Task: estimate the DFT (PBEsol) result for Sr2Ir3O8 (C2/m, #12).
Answer: DOS near EF (about ±0.4 eV) 0.479 states/eV per atom, spin polarization near the Fermi level -2.22 % and highest spin magnetic moment among all atomic sites 0.182 Bohr magnetons

Task: estimate the DFT (r2SCAN) result for Na_Zr in ZrTiSe4 (P2/m, #10) (1 of 4 replaced).
Answer: DOS near EF (about ±0.4 eV) 0.248 states/eV per atom

Task: estimate the r²SCAN+SOC result for a neutral N interstitial in W2Ir3Zn (P4/mmm) (24-atom cell).
Answer: DOS near EF (about ±0.4 eV) 0.449 states/eV per atom

Task: estimate the hybrid DFT (HSE06) result for Cu4In2SnSb (Pm).
Answer: DOS near EF (about ±0.4 eV) 0.282 states/eV per atom and formation energy referenced to the Pmc21 phases of Cu2InSn and Cu2InSb 0.904 meV/atom